Computed values

bare Cu(100) surface, ordered monolayer of the alcohol C8H18O (R-OH → RO* + ½ H2, R = octyl), 3.94 molecules/nm², 1 per cell by rev-vdW-DF2 (remark: this kind of calculation missed its lab check) -> monolayer thickness (top atom of the uncoated surface to top atom of the molecules, excluding H) 9.0 angstrom
bare Ni(111) surface, ordered monolayer of the alkyne C12H5F17 (R-C≡CH → RCC* + ½ H2, R = 1H,1H,2H,2H-perfluorodecyl), 3.21 molecules/nm², 1 per cell by rev-vdW-DF2 (remark: this kind of calculation missed its lab check) -> monolayer thickness (top atom of the uncoated surface to top atom of the molecules, excluding H) 12.0 angstrom
bare Rh(111) surface, ordered monolayer of the alcohol C8H18O (R-OH → RO* + ½ H2, R = octyl), 4.6 molecules/nm², 2 per cell by rev-vdW-DF2 (remark: this kind of calculation missed its lab check) -> monolayer thickness (top atom of the uncoated surface to top atom of the molecules, excluding H) 9.8 angstrom
bare Co(0001) surface, ordered monolayer of the carboxylic acid C13H23F3O2 (R-COOH → RCOO* + ½ H2, R = 12,12,12-trifluorododecyl), 3.81 molecules/nm², 1 per cell by rev-vdW-DF2 (remark: this kind of calculation missed its lab check) -> monolayer thickness (top atom of the uncoated surface to top atom of the molecules, excluding H) 14.6 angstrom
bare Al(111), ordered monolayer of the phosphonic acid C11H26NO3P (R-PO(OH)2 → RPO3H* + ½ H2, R = 11-aminoundecyl), 3.63 molecules per nm², 1 per cell by rev-vdW-DF2 (remark: this kind of calculation missed its lab check) -> monolayer thickness (top atom of the uncoated surface to top atom of the molecules, excluding H) 12.5 angstrom
diamond(111) with each outermost C atom bearing one H, ordered monolayer of the alkyne C6H10 (C-H* + R-C≡CH → C-CH=CHR*, R = butyl), 4.56 molecules/nm², 1 per cell by rev-vdW-DF2 (remark: this kind of calculation missed its lab check) -> monolayer thickness (top atom of the uncoated surface to top atom of the molecules, excluding H) 6.9 angstrom
adsorbate-free wurtzite-structure ZnO(10-10), ordered monolayer of the phosphonic acid C12H11O3P (R-PO(OH)2 → RPO3H* + H*, R = biphenyl-4-yl, H* on a surface anion), 2.98 molecules/nm², 1 per cell by rev-vdW-DF2 (remark: this kind of calculation missed its lab check) -> monolayer thickness (top atom of the uncoated surface to top atom of the molecules, excluding H) 9.2 angstrom
bare Re(0001) surface, ordered monolayer of the thiol C10H5F17S (R-SH → RS* + ½ H2, R = 1H,1H,2H,2H-perfluorodecyl), 3.81 molecules/nm², 1 per cell by rev-vdW-DF2 (remark: this kind of calculation missed its lab check) -> monolayer thickness (top atom of the uncoated surface to top atom of the molecules, excluding H) 14.8 angstrom
4H-SiC(0001), with one OH on each top Si atom, ordered monolayer of the silanetriol C12H12O3Si (O-H* + R-Si(OH)3 → O-Si(OH)2R* + H2O, R = biphenyl-4-yl), 4.07 molecules per nm², 2 per cell by rev-vdW-DF2 (remark: this kind of calculation missed its lab check; on the hexagonally stacked one of this polytype's two terraces; the silanes aren't cross-linked) -> monolayer thickness (top atom of the uncoated surface to top atom of the molecules, excluding H) 9.3 angstrom
pristine (0001) surface of hexagonal La2O3, ordered monolayer of the amine C6H7N (R-NH2 → RNH2*, R = phenyl), 3.74 molecules/nm², 2 per cell by rev-vdW-DF2 (remark: this kind of calculation missed its lab check) -> monolayer thickness (top atom of the uncoated surface to top atom of the molecules, excluding H) 5.2 angstrom
bare Nb(110) surface, ordered monolayer of the amine C8H19N (R-NH2 → RNH2*, R = octyl), 5.21 molecules/nm², 2 per cell by rev-vdW-DF2 (remark: this kind of calculation missed its lab check) -> monolayer thickness (top atom of the uncoated surface to top atom of the molecules, excluding H) 11.7 angstrom
pristine (10-10) face of GaN, ordered monolayer of the sulfonic acid C4H10O3S (R-SO3H → RSO3* + H*, R = butyl, H* on a surface anion), 4.06 molecules/nm², 2 per cell by rev-vdW-DF2 (remark: this kind of calculation missed its lab check) -> monolayer thickness (top atom of the uncoated surface to top atom of the molecules, excluding H) 7.2 angstrom
bare Ta(110) surface, ordered monolayer of the carboxylic acid C3H6O2 (R-COOH → RCOO* + ½ H2, R = ethyl), 4.35 molecules/nm², 1 per cell by rev-vdW-DF2 (remark: this kind of calculation missed its lab check; a carboxylate has bent over, and binds through its carbon too) -> monolayer thickness (top atom of the uncoated surface to top atom of the molecules, excluding H) 3.7 angstrom
bare monoclinic HfO2(-111), ordered monolayer of the carboxylic acid C12H25NO2 (R-COOH → RCOO* + H*, R = 11-aminoundecyl, H* on a surface anion), 4.58 molecules per nm², 2 per cell by rev-vdW-DF2 (remark: this kind of calculation missed its lab check) -> monolayer thickness (top atom of the uncoated surface to top atom of the molecules, excluding H) 13.1 angstrom
ZrO2(001) (monoclinic, clean surface), ordered monolayer of the alcohol C8H18O (R-OH → RO* + H*, R = octyl, H* on a surface anion), 3.73 molecules/nm², 1 per cell by rev-vdW-DF2 (remark: this kind of calculation missed its lab check) -> monolayer thickness (top atom of the uncoated surface to top atom of the molecules, excluding H) 7.5 angstrom
pristine (100) face of MgO, ordered monolayer of the thiol C4H10S (R-SH → RS* + H*, R = butyl, H* on a surface anion), 3.25 molecules/nm², 2 per cell by rev-vdW-DF2 (remark: this kind of calculation missed its lab check; protons moved, so the layer isn't quite the equation's product) -> monolayer thickness (top atom of the uncoated surface to top atom of the molecules, excluding H) 4.9 angstrom
clean rutile SnO2(110) slab, ordered monolayer of the phosphonic acid C6H2F5O3P (R-PO(OH)2 → RPO3H* + H*, R = pentafluorophenyl, H* on a surface anion), 3.11 molecules/nm², 2 per cell by rev-vdW-DF2 (remark: this kind of calculation missed its lab check; sensitive to the slab's thickness; protons moved, so the layer isn't quite the equation's product) -> monolayer thickness (top atom of the uncoated surface to top atom of the molecules, excluding H) 6.4 angstrom